Simulation summary

Task: estimate the optB88-vdW result for Au substituting for Cu in Mg2NiCu [Fm-3m] (1 in 8).
Answer: mean density of states in a window of roughly ±0.4 eV centred on E_F 0.432 states/eV per atom